DFT results

YbOBr [P4/nmm], I substituting for Br, 1 in 8 by DFT (r2SCAN) (remark: doubtful: it includes the strain energy of another functional's geometry) -> substitution energy 0.60 eV
Pt$_2$Ni$_8$Ga (110) surface [C2/m], 10.4 Å thick film by HISS (remark: doubtful) -> work function Φ 4.54 eV